Calculated properties

* W2MoVSe8 (Pmm2, orthorhombic), Nb_W defect (site 2 of 2), sublattice concentration 1/4: PET-MAD-S 1.6 (machine-learned potential) (remark: doubtful: it includes the strain energy of another functional's geometry) substitutional energy -1.2 eV
* BaLaCuO4 (I4mm), Cd substituting for Cu, 1 in 5: PET-OMat-S (machine-learned potential) substitutional energy 0.0 eV
* CaAu2Ge2 (I4/mmm, tetragonal), Sb_Ge defect, sublattice concentration 1/10: AM05 (remark: doubtful: it includes the strain energy of another functional's geometry) substitutional energy 0.2 eV
* PdAl2 (Fm-3m, cubic), Fe_Pd defect, sublattice concentration 1/16: optB88-vdW (remark: doubtful: it includes the strain energy of another functional's geometry) substitutional energy 1.6 eV